Calculated properties

Within LDA (VWN), ordered Ti0.5Hf0.5Se2 (No. 164) (remark: doubtful) is found to have a density of states N(E) averaged over approximately EF ± 0.2 eV of 0.217 states/eV per atom.
Within PW91, Ge2Al2Te5 (No. 164) (+1.2% isotropic strain within the (0001) plane) (remark: doubtful) is found to have a density of states N(E) averaged over approximately EF ± 0.2 eV of 0.117 states/eV per atom.
W2SbP2 (No. 194) was studied in vdW-DF2, where its density of states N(E) averaged over approximately EF ± 0.2 eV equals 0.707 states/eV per atom.
ordered Ga1.5Al0.5NAs (No. 35) was studied in DFT-PBEsol, where its density of states N(E) averaged over approximately EF ± 0.2 eV equals 0.134 states/eV per atom.
Co2Ni (No. 164) was studied in DFT-PBEsol, where its density of states N(E) averaged over approximately EF ± 0.2 eV equals 0.930 states/eV per atom, its average electron speed at the Fermi level equals 3.391 10⁵ m/s, its near-EF spin polarization equals -67.60 % and its max. atomic spin moment ms equals 1.693 μB.
When unstrained FeCO3 (calcite type, R-3c) is measured, the ordered moment is 5 μB (for Fe, neutron diffraction). Within DFT (r2SCAN), siderite (iron carbonate) (No. 167) (-2% isotropic strain within the (11-20) plane) is found to have a density of states N(E) averaged over approximately EF ± 0.2 eV of 0.772 states/eV per atom, a near-EF spin polarization of -100 % and a max. atomic spin moment ms of 3.665 μB.
SnGeCS (R3m) was studied in DFT-PBEsol, where its density of states N(E) averaged over approximately EF ± 0.2 eV equals 0.289 states/eV per atom and its average electron speed at the Fermi level equals 7.132 10⁵ m/s.
Within DFT-PBE, LiNd2AgP4 (No. 115) (at the lattice parameters of LiNd2AgAs4) (remark: doubtful) is found to have a density of states N(E) averaged over approximately EF ± 0.2 eV of 0.709 states/eV per atom and a near-EF spin polarization of 57.30 %.
Within DFT-PBE, RuNi (No. 65) is found to have a density of states N(E) averaged over approximately EF ± 0.2 eV of 1.841 states/eV per atom, an average electron speed at the Fermi level of 2.773 10⁵ m/s, a near-EF spin polarization of -8.42 % and a max. atomic spin moment ms of 0.088 μB.
Within DFT (LDA), copper(II) bromide (No. 12) (ε_biax = +1.6% in the (001) plane, all other strains zero) is found to have a density of states N(E) averaged over approximately EF ± 0.2 eV of 0.713 states/eV per atom and an average electron speed at the Fermi level of 3.282 10⁵ m/s.
TaWMo6 (No. 6) (+1% isotropic strain within the (001) plane) was studied in DFT-PBE, where its density of states N(E) averaged over approximately EF ± 0.2 eV equals 0.553 states/eV per atom.
Within DFT (LDA), Pt2Cu (I4/mcm) is found to have a density of states N(E) averaged over approximately EF ± 0.2 eV of 1.050 states/eV per atom.
Within DFT-PBEsol, MnFeAs (No. 189) (remark: doubtful) is found to have a density of states N(E) averaged over approximately EF ± 0.2 eV of 0.446 states/eV per atom and a near-EF spin polarization of -21.17 %.
Experimentally, Ag (Fm-3m) has a shear modulus of 30.3 GPa (293 K, isotropic aggregate) and a Poisson's ratio of 0.38 (298 K). Experimentally, Ag (fcc, Fm-3m) has a Young's modulus of 79 GPa. hcp silver (No. 194) was studied in optB88-vdW, where its density of states N(E) averaged over approximately EF ± 0.2 eV equals 0.280 states/eV per atom, its average electron speed at the Fermi level equals 13.82 10⁵ m/s, its Voigt–Reuss–Hill shear modulus equals 27.10 GPa, its Young's modulus (Voigt–Reuss–Hill average) equals 74.15 GPa, its energy relative to the face-centred cubic (fcc) structure equals -1.46 meV per atom and its Poisson's ratio (Hill) equals 0.368.
Within DFT-PBE, heazlewoodite-type trinickel diselenide (ε_biax = -1.5% in the (0001) plane, all other strains zero) is found to have a density of states N(E) averaged over approximately EF ± 0.2 eV of 0.424 states/eV per atom, an energy relative to the unstrained structure of 6.621 meV per atom and a direction-averaged in-plane stress σip (positive for tension) of -4.566 GPa.
Within vdW-DF2, CrFeCl4 (No. 8) is found to have a density of states N(E) averaged over approximately EF ± 0.2 eV of 0.638 states/eV per atom, a near-EF spin polarization of -58.12 % and a max. atomic spin moment ms of 3.859 μB.